Calculated properties

BaMg3(CO3)4 (R32), Li on Mg's site, in the growth that favours it most; r2SCAN with HSE06 band edges (remark: further charges may be stable); formation energy with Fermi level at valence band top (charge 0) 0.57 eV; formation energy with Fermi level at valence band top (charge -1) 2.54 eV
TiAsS4 (P2/m); r2SCAN+rVV10; volume 20.1 Å³/atom